| Formula | Case | Method | Remark | Bader charge of O (ground state) [e] | Bader charge of O (with the core hole, counting its charge) [e] |
|---|---|---|---|---|---|
| a-HfO2 (6.7 OH/nm²) | surface O atom (bonded to H and Hf, and to Ta of the adsorbate; donating an H bond to O; 0.1 Å below the adsorbate-free surface's top heavy atom) beside intact adsorbed Ta(NMe2)5, coverage 0.84 per nm² | r2SCAN on r2SCAN+rVV10 geometries | one small patch, and a learned potential made the glass; a bond of the surface opens | -1.33 | -0.82 |